Simulation summary

We ran RPBE//rev-vdW-DF2 on the reaction HCOOH* → HCO* + OH* on Mo(321) precovered with 3.0 (CH3)3CN per nm² (1.67 nm² cell) (remark: the layer has a lower arrangement that the search missed; counts from the reactant's rearranged layer; the top may be too high, as its layer is in a higher form than the reactant's; the search may have missed a lower arrangement of the layer; the clean surface's cell may differ in width) and found that its energy of the transition state less that on the clean surface, both relative to the gas is 0.93 eV. When the reaction Ru(Me-amd)2(CO)2* → Ru(CH3NC(CH3)NCH2)(Me-amd)(CO)2* + H* on Ru(10-15) precovered with 5.9 O per nm² (1.69 nm² cell, Me-amd: N,N'-dimethylacetamidinate) is calculated with optB88-vdW//rev-vdW-DF2 (remark: the same calculation in rev-vdW-DF2 missed its lab check on clean surfaces' barriers; the layer rearranges into a higher form than its reference, and a lower one may exist; the search may have missed a lower arrangement of the layer; it binds differently on the clean surface), the energy of the transition state less that on the clean surface, both relative to the gas is 1.89 eV. When the elementary step SiH$_{3}$Cl* → SiH$_{2}$Cl* + H* on NiSi(111) (Ni/Si termination, Cl precoverage 6.9 nm⁻²) (periodic surface cell of 1.16 square nanometres) is calculated with rev-vdW-DF2 (remark: this method missed its lab check on clean surfaces' barriers; the clean surface's value is doubtful; it binds differently on the clean surface), the energy of the transition state less that on the clean surface, both relative to the gas is 0.44 eV. We ran r2SCAN+rVV10//rev-vdW-DF2 on the elementary step CH$_{3}$CH$_{2}$I* → CH$_{2}$CH$_{2}$I* + H* on Ir(111) precovered with 1.9 cyclopentadienyl groups per nm² (periodic surface cell of 1.61 square nanometres) (remark: the same calculation in rev-vdW-DF2 missed its lab check on clean surfaces' barriers; the layer has a lower arrangement that the search missed; the clean surface's cell may differ in width; further bonds break past the saddle) and found that its energy of the transition state less that on the clean surface, both relative to the gas is 0.33 eV. When HCOOH* dissociation to CHOH* and O* on the Rh(111) surface with 1.9 preadsorbed EtCp ligands per nm² (periodic surface cell of 1.57 square nanometres) is calculated with r2SCAN+rVV10//rev-vdW-DF2 (remark: the same calculation in rev-vdW-DF2 missed its lab check on clean surfaces' barriers; the slab's lower magnetic state isn't used; the clean surface's cell may differ in width), the energy of the transition state less that on the clean surface, both relative to the gas is -0.01 eV. We ran rev-vdW-DF2 on the reaction Ru(acac)2(CO)2* → Ru(acac)(CO)2* + acac* on Al-terminated RuAl(100) precovered with 2.5 CH3 per nm² (1.61 nm² cell, acac: acetylacetonate) (remark: this method missed its lab check on clean surfaces' barriers; the clean surface was searched harder than the layer; it binds differently on the clean surface) and found that its energy of the transition state less that on the clean surface, both relative to the gas is 0.08 eV. We ran r2SCAN+rVV10//rev-vdW-DF2 on the reaction H2* → 2 H* on Si-terminated C54-TiSi2(111) precovered with 17.6 H per nm² (periodic surface cell of 1.36 square nanometres) (remark: the same calculation in rev-vdW-DF2 missed its lab check on clean surfaces' barriers; the layer has a lower arrangement that the search missed; the barrier may be too high, as the path starts above the reactants' lowest state; the surface itself rearranges; the layer rearranges into a higher form than its reference, and a lower one may exist; the search may have missed a lower arrangement of the layer; may include a further rebuilding of the surface; DFT didn't follow the whole path; it binds differently on the clean surface) and found that its energy of the transition state less that on the clean surface, both relative to the gas is 0.42 eV. We ran rev-vdW-DF2 on the SiHCl$_{3}$* → SiCl$_{3}$* + H* step on RhSi(011) with Si termination, MnP prototype, axes b < a < c, and 10.1 F per nm² preadsorbed (periodic surface cell of 1.58 square nanometres) (remark: this method missed its lab check on clean surfaces' barriers; the layer has a lower arrangement that the search missed; the surface itself rearranges; counts from the reactant's rearranged layer; the top may be too high, as its layer is in a higher form than the reactant's; may include a further rebuilding of the surface; it binds differently on the clean surface) and found that its energy of the transition state less that on the clean surface, both relative to the gas is 0.71 eV. We ran r2SCAN+rVV10//rev-vdW-DF2 on the reaction Ni(CH2CHCH2)(Cp)* → Ni(cyclo[CCHCHCHCH])(CH2CHCH2)* + H* on Al/Ni-terminated NiAl(110) precovered with 12.8 Al per nm² (periodic surface cell of 0.94 square nanometres) (remark: the same calculation in rev-vdW-DF2 missed its lab check on clean surfaces' barriers; the surface itself rearranges; a lower path, on which other bonds change too, may exist; it binds differently on the clean surface) and found that its energy of the transition state less that on the clean surface, both relative to the gas is 0.28 eV.